Computed values

PBEsol on HSE06 geometries run on 4H-CSi [P6_3mc, no. 186], fluorine interstitial complexed with a sulfur-on-carbon substitution (F(i)–S(C)), 4H polytype, charge 0, spin 1/2, on the hexagonal site of C, about Cs symmetry, nucleus: F with 3 Si at 1.88 to 1.95 Å, part of the defect, 4.38 Å from the atom with the most spin (remark: probably depends on the cell's size; a mean over unlike nuclei or directions; in a test radical the isotropic part was over 25% off the all-electron value) finished: Fermi contact hyperfine constant for ¹⁹F = 1.80 MHz, anisotropic ¹⁹F hyperfine constant b (A∥ = a + 2b) = 2.59 MHz
PBEsol on HSE06 geometries run on HfO2 [Pca21], F on O's site next to Ti on Hf's site, charge -1, spin 1, on the O site with 3 Hf at a mean 2.10 Å, about C1 symmetry, nucleus: F with 1 Ti at 2.20 Å, 2 Hf at 2.20 to 2.23 Å and 1 O at 2.45 Å, part of the defect, 2.2 Å from the atom with the most spin (remark: the electron may be partly the host's own; in a test radical the isotropic part was over 25% off the all-electron value) finished: Fermi contact hyperfine constant for ¹⁹F = -6.44 MHz, anisotropic ¹⁹F hyperfine constant b (A∥ = a + 2b) = -4.20 MHz
r2SCAN on HSE06 geometries run on ordered Hf0.5Zr0.5O2 [Pc, no. 7], titanium-on-hafnium substitution complexed with a fluorine-on-oxygen substitution (Ti(Hf)–F(O)), polar orthorhombic phase, Hf and Zr in alternate (001) planes, charge +2, spin 1/2, on the O site with 1 Hf and 2 Zr at a mean 2.11 Å, about C1 symmetry, nucleus: F with 2 Zr at 2.11 to 2.24 Å and 1 Ti at 2.44 Å, part of the defect, 2.75 Å from the atom with the most spin (remark: in a test radical the isotropic part was over 25% off the all-electron value) finished: Fermi contact hyperfine constant for ¹⁹F = -9.87 MHz, anisotropic ¹⁹F hyperfine constant b (A∥ = a + 2b) = 1.21 MHz